{"formula": "Os3ReSc2TaZr (100) surface", "sg": "#25", "xc": "DFT-r2SCAN", "surface energy [J/m²]": 2.6}